Computed values

## BaSrAgGe (#160)
r2SCAN results
calculated band gap: 0.00 eV

## GeSi10C (#156), -1% biaxial strain in the (0001) plane
r2SCAN results
calculated band gap: 0.00 eV

## Zn2SnSe4 (I-42m)
HSE06 results
calculated band gap: 2.06 eV

## Pd4Au3Al (#139)
HISS+SOC results
calculated band gap: 0.00 eV

## BaSrSbI (R3m)
HSE06 results
calculated band gap: 1.74 eV

## CsCl2 (I4/mmm)
rev-vdW-DF2 results
calculated band gap: 2.13 eV

## ZnLa3O (#221)
HSE12s results
calculated band gap: 0.00 eV

## MgZrRu4 (#216), on the lattice of MgZrFe4
PBEsol results
calculated band gap: 0.00 eV

## BaNiZnAl2 (#107)
PBEsol+DMFT results
calculated band gap: 0.00 eV

## Ti2HfIn (#65)
r2SCAN+D3(BJ) results
calculated band gap: 0.00 eV

## BaSrAsI (#160), +1.6% biaxial strain in the (11-20) plane, other dimensions held
DD-RSH-CAM results
calculated band gap: 2.61 eV

## RhAl3S6 (R-3), +1.6% uniaxial strain along [0001], other dimensions held
DD-RSH-CAM results
calculated band gap: 2.10 eV